Calculated properties

rev-vdW-DF2//r²SCAN+rVV10 run on a-HfO2 (6.7 OH/nm²), reaction C6H13S* → C6H12 + S* + H* at a full inhibitor layer of hexanethiol (bound by HexSH + OH* → C6H13S* + H2O; 4.2 per nm²), supercell area of 1.19 nm² (remark: r2SCAN+rVV10 missed its lab check on layers' densities and losses; one patch of a glass that a learned potential made) finished: activation barrier = 2.11 eV, reaction energy (to the adsorbed products) = 1.04 eV, reaction energy (to the separated products) = 1.90 eV, desorption energy of the gaseous product = 0.86 eV
rev-vdW-DF2//r²SCAN+rVV10 run on amorphous MoO3 with 4.1 OH per nm² (a model of molybdenum's native oxide), reaction [C4H9O3P]H* + HfCl4 → [C4H9O3P]HfCl3* + HCl at a full inhibitor layer of butylphosphonic acid (bound by BuPO3H2 + OH* → PC4H10O3* + H2O; 3.4 per nm²), 1.46 nm² cell (remark: not checked against measurements; a structure isn't fully relaxed; from a constrained structure, not a true saddle; one patch of a glass that a learned potential made) finished: activation barrier (from the adsorbed state) = 0.23 eV
RPBE//r²SCAN+rVV10 run on a-Si3N4 with 4.3 NH2/nm² and 4.3 NH/nm², etch step (*N)2(*NH)Si(NH2) + HF(g) → (*N)2SiF(NH2)···*NH2 (HF adding across the Si-N back bond (to *NH)), at the Si that starts bonded to N at 1.71, N at 1.71, N at 1.81 and N at 1.85 Å, 1.16 nm² cell (remark: r2SCAN+rVV10 missed its lab check on barriers; a lower path may exist; its edge-sharing tetrahedra may be unusually reactive; one patch of a glass that a learned potential made; one site of one small amorphous model; the surface is metastable, as it has a lower form) finished: activation barrier (from the adsorbed state) = 1.64 eV, transition-state energy (relative to the separated reactants) = 1.08 eV
rev-vdW-DF2//r²SCAN+rVV10 run on clean Si(001)-(2×1) surface, reaction SiHCl3(g) → SiCl3* + H* (dissociative adsorption) at the two atoms of one dimer (bare Ge and bare Ge), surface supercell of 2.36 nm² (remark: r2SCAN+rVV10 missed its lab check on barriers) finished: activation barrier (from the adsorbed state) = 0.65 eV, transition-state energy (relative to the separated reactants) = 0.20 eV, reverse barrier = 1.77 eV, overall barrier (largest rise from any state to a later one) = 0.65 eV
HSE06-D3(BJ)//r²SCAN+rVV10 run on SiO2(101) surface (α-cristobalite) bearing 4.9 OH/nm² as single silanols, reaction O-SiH(NMe2)2* → O-SiH(NMeCH2)* + HNMe2 (hydrogen transfer between ligands; following O-H* + SiH(NMe2)3 → O-SiH(NMe2)2* + HNMe2; the grafted Si is bonded to one O of the surface), surface supercell of 1.63 nm² (remark: not checked against measurements; a lower path may exist) finished: activation barrier = 2.60 eV
HSE06-D3(BJ)//r²SCAN+rVV10 run on Si(100)-(2×1), with one Cl on each dimer atom, etch step (*Si)2(*SiCl)Si• + CHF3(g) → (*Si)2(*SiCl)SiF + CHF2(g) (the dangling bond taking F from CHF3), 1.18 nm² cell (remark: this method missed its lab check on barriers; its electronic state is in doubt; semilocal DFT tends to lower or remove radicals' barriers) finished: activation barrier (from the adsorbed state) = 1.18 eV, transition-state energy (relative to the separated reactants) = 1.01 eV, reverse barrier (from the adsorbed products) = 1.28 eV, overall barrier (largest rise from any state to a later one, desorption included) = 1.18 eV
RPBE//r²SCAN+rVV10 run on hydroxylated hexagonal La2O3(0001) (10.0 OH nm⁻²), reaction O-H* + AlMe2(OiPr) → O-AlMe(OiPr)* + CH4 (first ligand exchange), surface supercell of 1.20 nm² (remark: r2SCAN+rVV10 missed its lab check on barriers; a higher saddle may lie on the way) finished: activation barrier (from the adsorbed state) = 0.79 eV, transition-state energy (relative to the separated reactants) = -0.26 eV, reverse barrier (from the adsorbed products) = 1.96 eV
RPBE//r²SCAN+rVV10 run on AlN (0001) growth surface, 2×2, with N adatoms and H surface coverage, reaction Al(CH3)3(g) + H* → Al(CH3)2* + CH4(g) (exchange with a surface group; the molecule's C atom bonds to the surface group's H atom, and the rest of the molecule stays on the surface) at a surface N adatom, surface supercell of 1.00 nm² (remark: not checked against measurements) finished: activation barrier (from an intermediate) = 1.45 eV, transition-state energy (relative to the separated reactants) = 0.86 eV, reverse barrier (from an intermediate) = 2.23 eV
r²SCAN+rVV10 run on clean (100) surface of TiN, reaction NMe3 → C3H8N* + H* (by C-H scission, with the H going to the surface's N; NMe3 = trimethylamine), supercell area of 1.16 nm² (remark: this method missed its lab check on barriers) finished: activation barrier (from the adsorbed state) = 1.48 eV, transition-state energy (relative to the separated reactants) = 0.36 eV
rev-vdW-DF2//r²SCAN+rVV10 run on otherwise bare Ge(001)-(2×1), reaction BH* → B* + H* (decomposition of an adsorbed fragment; the group's H moves to a surface Ge atom that is bonded to its site) bridging neighbouring atoms of two dimers in one row (Ge and Ge), surface supercell of 2.56 nm² (remark: r2SCAN+rVV10 missed its lab check on barriers; a higher saddle may lie on the way; other bonds change too; the surface rearranged as it relaxed) finished: activation barrier = 1.86 eV, reverse barrier = 0.94 eV
r²SCAN+rVV10 run on bare W(110), reaction Ru(tmm)(CO)3 → Ru(CO)3* + tmm* (Ru(tmm)(CO)3 = tricarbonyl(trimethylenemethane)ruthenium), 1.13 nm² cell (remark: this method missed its lab check on barriers; a higher saddle may lie on the way; the adsorbed molecule has a nearly broken bond) finished: activation barrier (from the adsorbed state) = 1.10 eV
rev-vdW-DF2//r²SCAN+rVV10 run on a-Al2O3 (7.2 OH/nm²), reaction OH* + imidazole → N2C3H3* + H2O, supercell area of 1.11 nm² (remark: r2SCAN+rVV10 missed its lab check on barriers; one patch of a glass that a learned potential made; other bonds change too; the slab has a lower form) finished: activation barrier (from the adsorbed state) = 1.53 eV, transition-state energy (relative to the separated reactants) = 0.08 eV
optB88-vdW//r²SCAN+rVV10 run on bare Mo(110), reaction Mo(C6H6)2 → C12H11Mo* + H* (by C-H scission) at a full inhibitor layer of butanethiol (bound by BuSH → C4H9S* + ½ H2; 5.9 per nm²), less one molecule per cell,, 1.54 nm² cell (remark: not checked against measurements; a spectator ligand has slipped on or left its metal) finished: activation barrier (from the adsorbed state) = 3.38 eV
rev-vdW-DF2//r²SCAN+rVV10 run on bare ruthenium(0001), reaction [C2F3O2]* + HfCp(NMe2)3 → NMe2* + [C2F3O2]Hf(C5H5)(NMe2)2* (HfCp(NMe2)3 = (cyclopentadienyl)tris(dimethylamido)hafnium) at a full inhibitor layer of CF3COOH (bound by CF3COOH → C2O2F3* + ½ H2; 6.3 per nm²), less one molecule per cell,, supercell area of 1.57 nm² (remark: not checked against measurements; from a constrained structure, not a true saddle; the adsorbed precursor is ionized, so this holds only at about one per cell) finished: activation barrier (from the adsorbed state) = 5.16 eV
r²SCAN+rVV10 run on methyl-terminated OSG (SiCOH) with Me/Si ≈ 0.33 (Si30C10O55H30 cell), reaction Si-CH3 + H2 → Si-H + CH4 of one molecule with one Si-CH3 bond, at the bond giving the lowest saddle point located (remark: barely checked against measurements; the glass is a bond-switching model; probably about 0.2 eV too low, to judge by coupled cluster on molecules) finished: activation barrier (from the molecule's lowest state beside the bond) = 2.54 eV
optB88-vdW//r²SCAN+rVV10 run on hydroxylated monoclinic ZrO2(-111), with 4.5 bridging OH per nm², reaction butanal → C4H7O* + H* (as an enolate), 1.33 nm² cell (remark: r2SCAN+rVV10 missed its lab check on barriers; includes a rearrangement of the surface) finished: activation barrier (from the adsorbed state) = 0.58 eV
r²SCAN on r²SCAN+rVV10 geometries run on sp²-bonded amorphous phase of BN, reaction B-N + NH3 → B-NH2 + H-N of one molecule with one B-N bond, a single typical 1.46 Å bond between the attacked B (bound to 3 N) and the leaving N (bound to 3 B, angles to the bond 106° and 128°) (remark: barely checked against measurements; the glass is a bond-switching model; other bonds change too; probably about 0.2 eV too low, to judge by coupled cluster on molecules; the highest of 2 saddles; the molecule is no longer intact at the start) finished: activation barrier (from the molecule's lowest state beside the bond) = 1.81 eV
rev-vdW-DF2 on r²SCAN+rVV10 geometries run on silicon-rich amorphous SiN:H containing 13 at.% hydrogen (modeled as Si52N56H16), reaction Si-N + NH3 → Si-NH2 + H-N of one molecule with one Si-N bond, mean value for 3 representative bonds (remark: barely checked against measurements; the glass is a bond-switching model; probably about 0.2 eV too low, to judge by coupled cluster on molecules; many such bonds gave no path; at some sites the attacked bond doesn't fully break; at some sites a higher saddle may lie on the way; at some sites it includes the molecule's move from another atom, where it may react more easily) finished: activation barrier (from the molecule's lowest state beside the bond) = 2.65 eV
RPBE//r²SCAN+rVV10 run on bare C54-TiSi2(001), reaction HfCp(NMe2)3 → Hf(C5H5)(NMe2)2* + NMe2* (HfCp(NMe2)3 = (cyclopentadienyl)tris(dimethylamido)hafnium), 1.57 nm² cell (remark: r2SCAN+rVV10 missed its lab check on barriers; a higher saddle may lie on the way; other bonds change too; the adsorbed molecule has a nearly broken bond; the slab has a lower form) finished: activation barrier (from the adsorbed state) = -0.06 eV
r²SCAN+rVV10 run on Si(001)-(2×1) with spectator H adatoms and a single P atom buried directly below the reaction site, reaction Cl* + H* → HCl(g) (recombinative desorption) at neighbouring atoms of two dimers in one row (Si-Cl and Si-H), surface supercell of 2.36 nm² (remark: this method missed its lab check on barriers) finished: activation barrier = 2.04 eV, reverse barrier (from the adsorbed products) = 0.03 eV, overall barrier (largest rise from any state to a later one, desorption included) = 2.18 eV